HSE06+D3(BJ) gives monoclinic PdNiTe₄ (P2/m, monoclinic) (+2.25% shear, axes [001] and [010]) a minimum optical phonon frequency ω_min at the Γ point (imaginary modes negative) of 72.64 1/cm. SevenNet-l3i5 (machine-learned potential) predicts that rhombohedral Ga₃Al₂N₄As (R3m, rhombohedral) (remark: doubtful: it relaxed to a cell whose proportions differ from the given one's by over 8%) has a minimum optical phonon frequency ω_min at the Γ point (imaginary modes negative) of 49.21 1/cm. rVV10 gives TaWS2Se2 (P3m1) (+3% biaxial strain in the (0001) plane) a minimum optical phonon frequency ω_min at the Γ point (imaginary modes negative) of 18.46 1/cm. LDA predicts that cubic ScAgCuAl (F4̄3m, cubic) has a minimum optical phonon frequency ω_min at the Γ point (imaginary modes negative) of 108.5 1/cm. HSE06 gives trigonal HfMoSi₂C₄ (P3m1, trigonal) a minimum optical phonon frequency ω_min at the Γ point (imaginary modes negative) of 40.42 1/cm. GGA-PBEsol gives rhombohedral Sn₄SSe₃ (R3̄m, rhombohedral) (at the lattice parameters of Pb₄SSe₃) a minimum optical phonon frequency ω_min at the Γ point (imaginary modes negative) of -62.93 1/cm. HSE06 predicts that hexagonal Ti₄Ga₃ (P6/mmm, hexagonal) has a minimum optical phonon frequency ω_min at the Γ point (imaginary modes negative) of 128.2 1/cm. GGA-PBEsol predicts that B2NP (Pmc21) (+1.2% biaxial strain in the (001) plane) has a minimum optical phonon frequency ω_min at the Γ point (imaginary modes negative) of 242.4 1/cm, a lattice thermal conductivity at room temperature, averaged over x, y and z of 109.0 W/m·K and an average κL at room temperature (isotopically pure) of 116.3 W/m·K. r²SCAN predicts that RbAg2YCl6 (R-3) (on the lattice of KAg2YCl6) has a minimum optical phonon frequency ω_min at the Γ point (imaginary modes negative) of 36.55 1/cm, a relative permittivity εr (electronic contribution, averaged over directions) of 2.793, a directionally averaged long-wavelength refractive index of 1.671 and a birefringence (ne − no) of -0.155. GGA-PBEsol predicts that In3AlP2Sb2 (Pmm2) (on the lattice of In3AlAs2Sb2) has a minimum optical phonon frequency ω_min at the Γ point (imaginary modes negative) of 38.07 1/cm. r2SCAN+D3(BJ)-ATM predicts that hexagonal barium monoxide (P6₃mc, hexagonal) has a minimum optical phonon frequency ω_min at the Γ point (imaginary modes negative) of 42.42 1/cm, a relative permittivity εr (electronic contribution, averaged over directions) of 3.645, a directionally averaged long-wavelength refractive index of 1.909 and a birefringence (ne − no) of 0.028. In the lab, BaO (Fm-3m) shows a refractive index of 1.98 (at 589.3 nm, 293 K). In the lab, BaO (rocksalt, Fm-3m) shows an electronic permittivity of 3.83. PET-OMAD-S (machine-learned potential) gives orthorhombic Lu₂B₃C (Imm2, orthorhombic) a minimum optical phonon frequency ω_min at the Γ point (imaginary modes negative) of 160.7 1/cm. CAM-B3LYP gives NaHS (P21/m) a minimum optical phonon frequency ω_min at the Γ point (imaginary modes negative) of 84.77 1/cm. GGA-PBEsol gives Hf2Ti2C (P-3m1) (on the lattice of Hf2Ti2O) a minimum optical phonon frequency ω_min at the Γ point (imaginary modes negative) of 79.71 1/cm. rVV10 gives orthorhombic GeSn₃O₄ (Amm2, orthorhombic) a minimum optical phonon frequency ω_min at the Γ point (imaginary modes negative) of -76.34 1/cm. r²SCAN predicts that tetragonal SrRhSn (P4/nmm, tetragonal) (uniaxially strained by +3% along [110]) has a minimum optical phonon frequency ω_min at the Γ point (imaginary modes negative) of 71.84 1/cm. GGA-PBEsol gives InGa3N4 (R3m) (+2.25% shear strain between [1-100] and [11-20]) a minimum optical phonon frequency ω_min at the Γ point (imaginary modes negative) of 73.54 1/cm. r2SCAN+D3(BJ) predicts that NOF (P212121) (remark: doubtful: it relaxed to a cell whose proportions differ from the given one's by over 8%) has a minimum optical phonon frequency ω_min at the Γ point (imaginary modes negative) of 46.15 1/cm. HISS+SOC gives L12 TiRh₃ a minimum optical phonon frequency ω_min at the Γ point (imaginary modes negative) of 174.3 1/cm. PET-OMat-S (machine-learned potential) gives IrSnTe (P21/c) (-3% biaxial strain in the (001) plane) a minimum optical phonon frequency ω_min at the Γ point (imaginary modes negative) of 65.06 1/cm. GGA-PBEsol predicts that rhombohedral Ga₃Al₂N₄P (R3m, rhombohedral) has a minimum optical phonon frequency ω_min at the Γ point (imaginary modes negative) of 63.77 1/cm. GGA-PBEsol predicts that Mg3Pb4S7 (R-3m) has a minimum optical phonon frequency ω_min at the Γ point (imaginary modes negative) of 32.18 1/cm. HSE06 predicts that hexagonal InAuO₂ (P6₃/mmc, hexagonal) has a minimum optical phonon frequency ω_min at the Γ point (imaginary modes negative) of 37.05 1/cm. BEEF-vdW predicts that tetragonal CdZr₂Al (P4/mmm, tetragonal) has a minimum optical phonon frequency ω_min at the Γ point (imaginary modes negative) of 88.17 1/cm. PET-MAD-S 1.6 (machine-learned potential) predicts that cubic LiCu₃TiSe₄ (P4̄3m, cubic) has a minimum optical phonon frequency ω_min at the Γ point (imaginary modes negative) of 69.27 1/cm. GGA-PBEsol gives tetragonal LiAl₃As₂Se₂ (P4̄m2, tetragonal) a minimum optical phonon frequency ω_min at the Γ point (imaginary modes negative) of 60.70 1/cm, a relative permittivity εr (electronic contribution, averaged over directions) of 6.949, a directionally averaged long-wavelength refractive index of 2.636 and a birefringence (ne − no) of -0.173. r2SCAN+D3(BJ) predicts that hexagonal Al₂TeSe (P6̄m2, hexagonal) has a minimum optical phonon frequency ω_min at the Γ point (imaginary modes negative) of 19.23 1/cm. GGA-PBEsol gives rhombohedral YLuO₃ (R32, rhombohedral) a minimum optical phonon frequency ω_min at the Γ point (imaginary modes negative) of 131.4 1/cm, a relative permittivity εr (electronic contribution, averaged over directions) of 4.285, a lattice thermal conductivity at room temperature, averaged over x, y and z of 9.829 W/m·K, a κL perpendicular to c at room temperature of 10.08 W/m·K, a lattice contribution to the c-axis thermal conductivity at room temperature of 9.331 W/m·K and an average κL at room temperature (isotopically pure) of 9.831 W/m·K. SevenNet-l3i5 (machine-learned potential) gives tetragonal Zr₂WNi (P4/mmm, tetragonal) a minimum optical phonon frequency ω_min at the Γ point (imaginary modes negative) of 89.24 1/cm. r²SCAN gives tetragonal K₂MnI₅Br (I4mm, tetragonal) (at the lattice parameters of Rb₂MnI₅Br) a minimum optical phonon frequency ω_min at the Γ point (imaginary modes negative) of -28.73 1/cm. HISS predicts that α-tin(II) sulfide (biaxial ε∥ = +3%, (001) plane) has a minimum optical phonon frequency ω_min at the Γ point (imaginary modes negative) of 35.23 1/cm. CHGNet 0.3.0 (machine-learned potential) gives Ga4Sb3P (P-43m) (-4.5% uniaxial strain along [111], other dimensions held) a minimum optical phonon frequency ω_min at the Γ point (imaginary modes negative) of 31.58 1/cm.